- monoclinic hafnium oxide (space group P2_1/c), Nb–vacancy defect pair (Nb_Hf–V_O), at the O site with 3 Hf neighbors (average distance 2.08 Å), spin moment 1 μB in the +2 charge state and 0 μB in the +1 charge state: HSE06 (remark: a lower electronic state was found; the host also self-traps holes; such energies were too low in their lab check) vertical optical emission energy, defect to valence band, charge +1 before capture 2.51 eV, optical ionization energy (vertical) for hole detrapping from charge +2 4.54 eV
- (111)-oriented TiN with O on every N site of the next growth layer and H attached to one of every three such O atoms, surface O atom (bonded to 3 Ti, and to Al of the adsorbate; 0.1 Å above the adsorbate-free surface's top heavy atom) beside intact adsorbed AlCl3, adsorbed at a surface density of 1.08 × 10¹⁴ per cm²: r2SCAN ΔSCF on r2SCAN+rVV10 geometries (remark: its lab check passed, but had no case like this; an idealized termination) oxygen 1s electron binding energy below the Fermi level after calibration against a single experimental peak 531.32 eV
- gas-phase ion-pair formation e⁻ + c-C4H6F2 → C4H6F⁺ (SMILES F[C]1CCC1) + F⁻ + e⁻, parent molecule: 1,1-difluorocyclobutane: r2SCAN-D4//ωB97X-D3(BJ) (remark: not checked against measurements) 0 K thermochemical threshold energy 8.88 eV
- reaction CH3I* → CH3* + I* on Ru/Si-terminated CsCl-type RuSi(110): RPBE//rev-vdW-DF2 activation energy from the adsorbed reactant 1.05 eV, saddle-point energy with respect to the gaseous reactant 0.90 eV
- alpha-quartz SiO2 (space group P3221), interstitial K, charge +1: r2SCAN (remark: such values missed their lab check) ΔEB(O 1s) relative to the perfect crystal (initial state, mean of 2 atoms 2.4 Å from the defect centre) 1.17 eV, ΔEB(O 1s) relative to the perfect crystal (initial state, mean of 2 atoms 2.6 Å from the defect centre) 1.23 eV, ΔEB(O 1s) relative to the perfect crystal (initial state, mean of 2 atoms 2.7 Å from the defect centre) 1.15 eV, ΔEB(O 1s) relative to the perfect crystal (initial state, mean of 2 atoms 3.1 Å from the defect centre) 0.99 eV, initial-state O 1s BE shift vs. pristine bulk (one atom, 3.4 Å from defect center) 0.85 eV
- wurtzite-structure GaN with 50% of its cation sites occupied by Sc, (0001) growth plane, +3% biaxial strain, disorder represented by a single quasi-random Ga24Sc24N48 supercell: r2SCAN+rVV10 volume per cation site 25.31 Å3, c/a ratio 1.382, ū (cell-averaged internal parameter) 0.4293, average biaxial film stress σf (compressive negative) 4.9 GPa
- Ge–Si oxidation by HO2⁻(aq) in SiGe modeled as the Ge(OH)3-SiH3 cluster, alternative path (not the lowest found) via multi-step oxidation, 3 extra explicit waters, 1 M etchant: PBE0-D3(BJ)/SMD//B3LYP-D4 (remark: this method missed its lab check; ωB97M-V's barriers for Ge and SiGe are far above those from measured etch rates) overall free-energy barrier ΔG‡ (25 °C, largest climb from the reactants or any earlier minimum) 65.2 kJ mol⁻¹
- surface reaction SiHOC(CH3)(CHC(CH3)(O))_ads → acac_ads + SiH_ads on Rh(211), acac: acetylacetonate: r2SCAN+rVV10//rev-vdW-DF2 (remark: the same calculation in rev-vdW-DF2 missed its lab check; a bond is so stretched that an adsorbate may be little more than its pieces; the slab's lower magnetic state isn't used) activation energy from the adsorbed reactant 0.49 eV
- interstitial H in amorphous In-Zn oxide (In:Zn = 1:1), 162-atom sample no. 2, Fermi level at the conduction band minimum, against ½H2: r2SCAN (remark: a learned potential made the glass; the activation energy is too high, to judge by measurements) ΔEf(min) + ΔEm(long-range) for charge state +1 -0.32 eV
- pristine Mo(110), reaction MoO2Cl2 → MoO2Cl* + Cl* at a full inhibitor layer of 1,3-dimethylimidazol-2-ylidene (bound by IMe → C5H7N2* + ½ H2; 2.6 per nm²), supercell area 1.54 nm², p_gas = 10 Pa: transition-state theory on r2SCAN+rVV10 (remark: not checked against measurements; an unconfirmed saddle; the inhibitors move aside, over an unknown barrier; with estimated vibrations) Arrhenius activation energy of the surface reaction starting from the adsorbed state at 400 °C 0.22 eV, log10 of the pre-exponential factor for the reaction from the adsorbed state in s⁻¹ at 400 °C 13.2, lg(k/s⁻¹) for the reaction starting from the adsorbed state, 400 °C 11.6, log10(k_rev/s⁻¹) at 400 °C -1.5, log10 of the reaction probability at 400 °C 0.0
- helium–lutetium neutral-atom pair in isolation, lowest state identified, spin-unrestricted SCF: scalar-relativistic r2SCAN total spin squared ⟨S²⟩ at an interatomic distance of 0.35 Å 3.77, total spin squared ⟨S²⟩ at an interatomic distance of 0.4 Å 3.77, total spin squared ⟨S²⟩ at an interatomic distance of 0.45 Å 3.77, total spin squared ⟨S²⟩ at an interatomic distance of 0.5 Å 0.84, total spin squared ⟨S²⟩ at an interatomic distance of 0.6 Å 0.80, total spin squared ⟨S²⟩ at an interatomic distance of 0.7 Å 0.79
- the gas-phase ligand exchange In(CH3)3 + Al(C2H5)3 → In(C2H5)(CH3)2 + Al(C2H5)2(CH3): collision-limit rate theory on PW6B95-D3(BJ)//ωB97X-D3(BJ) (remark: not checked against measurements; no saddle was found, and the real rate may be far lower) log10 of the upper-bound bimolecular rate constant in cm³/(molecule·s) at 100 °C (high-pressure limit) -9.6, log10 of the upper-bound bimolecular rate constant in cm³/(molecule·s) at 200 °C (high-pressure limit) -9.6, log10 of the upper-bound bimolecular rate constant in cm³/(molecule·s) at 300 °C (high-pressure limit) -9.5, log10 of the upper-bound bimolecular rate constant in cm³/(molecule·s) at 400 °C (high-pressure limit) -9.5
- reaction dmap* + NH3* → Hdmap* + NH2* on Ni(111), Hdmap: 1-dimethylamino-2-propanol, dmap: 1-dimethylamino-2-propoxide: RPBE//rev-vdW-DF2 activation barrier with respect to the separately adsorbed reactants 1.18 eV
- amorphous indium gallium zinc oxide with an atomic ratio of In:Ga:Zn = 3:1:1, O atom (bonded to 2 In, 1 Ga and 1 Zn; 3.92 Å from the defect) at interstitial H (charge +1; as a hydroxyl; nearest metals In at 2.6 Å, In at 2.6 Å, In at 3.0 Å, Ga at 3.2 Å and In at 3.8 Å): HSE06 on r2SCAN geometries (remark: such values missed their lab check; a learned potential made the glass) C_Q(¹⁷O) 2.02 MHz
- cubic carbon (C) (space group Fd-3m), As–C defect pair (As_C–C_i), charge 0, Cs symmetry, local vibrational mode: the highest of 4 found about its light atoms, mainly a stretch of C-C: r2SCAN (remark: the defect's name may not fit its relaxed structure; the defect has a further local mode, which wasn't calculated) harmonic vibrational wavenumber 1850 1/cm, vibrational frequency in the harmonic approximation with the defect's C labelled as ¹³C rather than ¹²C 1824 1/cm, harmonic LVM frequency ω with ¹³C instead of ¹²C at one neighbour 1.33 Å from the defect C atom 1811 1/cm
- CuAl2 (space group I4/mcm), Al on Cu's site paired with one Cu vacancy: RPBE + transition-state theory with r2SCAN vibrations (remark: the same calculation in r2SCAN missed its lab check on diffusion in compounds) log₁₀ of the defect's own diffusivity parallel to c (cm²/s, not multiplied by defect concentration) at 300 °C -8.9
- gas-phase dissociative ionization e⁻ + RhCp(CO)(py) → RhCp(py) + CO⁺ + 2 e⁻, py: pyridine: B2GP-PLYP-D3(BJ)//ωB97X-D3(BJ) (remark: not checked against measurements) 0 K thermochemical threshold energy 15.39 eV
- the gas-phase reaction Zr(NHMe)4 → ZrH(NHMe)3 + HN=CH2: ωB97M(2)//ωB97M-V (remark: not checked against measurements; the saddle lies below the separated products) one-step enthalpic barrier at 298 K 167.3 kJ mol⁻¹
- one Y atom on a free-standing trigonal-prismatic (1H) NbS2 monolayer missing one S atom from its upper face: rev-vdW-DF2 (remark: the same calculation in r2SCAN+rVV10 missed its lab check; a site away from the opening is lower) binding energy at the most stable site, relative to the free atom (positive = bound) 6.41 eV, energy at the most stable site relative to bulk Y -2.18 eV, relative energy of the deepest site (zero: adatom on pristine sheet) 0.78 eV
- amorphous ZrO2 layer between (001)-oriented TiN electrodes with an additional 5.2 oxygen atoms per square nanometre, Ti atom (bonded to 1 O at 1.83 Å and 5 N at 2.12 to 2.33 Å; in the electrode's outer plane) in a stack: LAK ΔSCF on r2SCAN geometries (remark: atoms' shifts narrowly missed their lab check; one small model of the interface) Ti 2p3/2 CEBE (zero at EF, scale calibrated to one measured line) 456.01 eV, Ti 2p chemical shift from the mean binding energy in the electrode interior 1.04 eV
- surface reaction TiF4* + AlH2* → AlH2F* + TiF3* on the Al-terminated γ-TiAl(110) surface: harmonic transition-state theory on RPBE//rev-vdW-DF2 lg(kf/s⁻¹) at 200 °C, site-normalised, unit coverages 6.3, lg(kf/s⁻¹) at 300 °C, site-normalised, unit coverages 7.5, lg(kf/s⁻¹) at 400 °C, site-normalised, unit coverages 8.3
- monoclinic ScAl7N8 (space group Cm), Zr substitutional on Sc, chemically ordered alloy: DD-RSH-CAM (remark: a lower state may be missing; this method missed its lab check on levels) zero-phonon line energy E_ZPL for capture of a hole by the defect with charge 0 5.36 eV, relaxation energy E_rel (hole capture, initial charge 0) 0.78 eV, mean phonon energy Eph for capture of a hole by the 0 charge state 79 meV, Huang–Rhys factor S (lower bound, hole capture, q = 0) 9.9, crossing-point barrier for nonradiative multiphonon hole capture by the center in charge state 0 6.73 eV, emission maximum assuming radiative hole capture by a center of charge 0 4.58 eV
- gaseous SiH2(NsBu2), name: (di-sec-butylamido)dihydridosilicon: ωB97M-V//ωB97X-D3(BJ) (remark: not checked against measurements) vertical IE 6.65 eV, AIE 5.85 eV, vertical first electron affinity 0.40 eV, EA_adiab 1.25 eV, anion VDE 1.98 eV
- dissociative ionization of gaseous IrF3(OH) into IrF2(OH) + F⁺ + 2 e⁻ by electron impact: r2SCAN-D4//ωB97X-D3(BJ) (remark: not checked against measurements) 0 K thermochemical threshold energy 21.67 eV